DFT results

- Gd2CdSe4 [Fd-3m]: r2SCAN meta-GGA formation enthalpy -1.74 eV/atom